| compound | space group | system | functional | result |
|---|---|---|---|---|
| Sn$_5$STe$_4$ | R-3m, no. 166 | (11-20) face, 6.6 Å thick film | hybrid DFT (HSE06) | calculated bandgap energy 0.5 eV |
| Cd$_2$Zn$_3$Se$_5$ | I-4m2, no. 119 | (100) face, 4.1 Å thick film | DFT-PBEsol | calculated E$_g$ (direct) 1.973 eV |